When Rb2Na4O3 (space group P-3m1) is calculated with hybrid DFT (HSE06), the theoretical direct gap E_g^dir is 2.40 eV.